First-principles data

Compound  Symmetry  Theory  Result
BaPtSiSr  R3m, no. 160  r2SCAN  volume 35 Å³/atom
AgO4Sr2  I4/mmm, no. 139  r2SCAN  density of states within about 0.2 eV of the Fermi level 0.093 states/eV per atom